Computed values

amorphous SiO2 with 4.1 OH per nm², band of the Si-O stretch of OH bonded to Si (mixed with the motion of the slab's own bonds; the lower in wavenumber of 2 such; 3 modes per cell), 1.5 nm² cell by r2SCAN+rVV10 (remark: not checked against measurements; one small patch, and a learned potential made the glass) => infrared intensity per cell for polarization perpendicular to the surface 50 km/mol